Simulation summary

the aqueous cleavage of the Ge-O bond of Ge(OH)3-OSiH3 (a cluster model of SiGe's oxide) by H3PO4, 1 further explicit water, etchant at 1 mol/L, associative path / LC-ωPBE-D3(BJ)/SMD//B3LYP-D4 (remark: this method missed its lab check) / relative Gibbs energy of the post-reaction complex (25 °C, separated reactants as zero) 17.1 kJ mol⁻¹
polar orthorhombic (Pca21) ZrO2 with La on 6.25% of the cation sites and Nb on 6.25% of the cation sites, (001) film at 0% biaxial strain, one quasi-random Zr28La2Nb2O64 cell, uniform polarization reversal with the polar and spacer layers swapping roles / r2SCAN+rVV10 (remark: not checked against measurements) / energy barrier to polarisation reversal, ΔEb 23.4 meV per formula unit / relative energy of the reversed state (initial state = 0, dopants not redistributed) -3.3 meV per formula unit / Psp (half the switching charge along c) 51.2 μC/cm2
bare C54-TiSi2(001), O atom (bonded to C, and to Ti of the surface; one of 4 alike) of intact adsorbed dicobalt hexacarbonyl tert-butylacetylene, coverage 0.64 per nm² / r2SCAN ΔSCF on r2SCAN+rVV10 geometries (remark: its lab check passed, but had no case like this; the thin slab distorts; the surface is metastable, as it has a lower form; partly dissociated, with a bond stretched by over 18%) / O 1s binding energy (referenced to the Fermi level, calibrated to one measured line) 530.69 eV
cubic BP, Pt_i center / DD-RSH-CAM / nearest-neighbor Pt-B distance (charge state +2) 1.95 Å / nearest-neighbor Pt-B distance (charge state +1) 1.99 Å / nearest-neighbor Pt-B distance (charge state 0) 2.01 Å
TaP [I4_1md, tetragonal], freestanding (100) thin film (t = 1.83 nm), 11-layer slab at 300 K, current in the [001] direction / RPBE on rescaled r2SCAN geometries (remark: not checked against measurements; functionals differ widely on its moments) / G_ball/W (ΔEF = -0.2 eV) 1.89 G₀/nm / G_ball/W (ΔEF = -0.1 eV) 2.33 G₀/nm / G_ball/W (ΔEF = +0.1 eV) 1.81 G₀/nm / G_ball/W (ΔEF = +0.2 eV) 2.86 G₀/nm
WC [P-6m2, hexagonal], vacancy-mediated Sb diffusion, C-site substitutional–vacancy pair, vacancy also on the C site / PBEsol on r2SCAN geometries (remark: the same calculation in r2SCAN missed its lab check) / Ea for diffusion at constant cv 3.76 eV
interstitial O near the HfO2/Si(001) interface, 0.9 Å into the Si from interface 2, lower (001) face of Si against HfO2, bonded to 2 Si at charge 0 and to 2 Si at charge -2 / HSE (remark: one site in one model) / total spin moment in charge state 0 0.00 Bohr magnetons / minimum bond length at the O atom (O–Si bond), charge state 0 1.614 Å / atomic charge of O in the intrinsic atomic orbital basis, charge state 0 -0.92 e
β-Ga2O3 (C2/m) with Te on 4.17% of the Ga sites (1.6×10²¹ cm⁻³), periodic array of neutral dopants, site beside 6 O, at the undoped r2SCAN lattice, site symmetry m, no spin-orbit coupling / HSE06 on r2SCAN geometries (remark: not checked against measurements; another form is close in energy, and other methods may prefer it) / calculated mean energy of the minority-spin Te s level in the gap (above the valence band edge) 1.58 eV / calculated bottom of the minority-spin Te s level in the gap (above the valence band edge) 1.50 eV / calculated top of the minority-spin Te s level in the gap (above the valence band edge) 1.67 eV / filling of the minority-spin Te s level in the gap 100 % / share on Te of the minority-spin Te s level in the gap 27 %